Computed values

Q: What does DFT (r2SCAN) give for Ca6PdSi2 (space group P-62m)?
A: The average atomic basin volume of calcium from Bader analysis is 16.6 Å3, the average atomic basin volume of palladium from Bader analysis is 51.0 Å3 and the average atomic basin volume of silicon from Bader analysis is 48.7 Å3.

Task: estimate the DFT (r2SCAN) result for the 193Ir Mössbauer spectrum of V2RhIr9 (space group P4/mmm).
Answer: site-averaged isomer shift δIS (rel. to Ir metal) 0.57 mm/s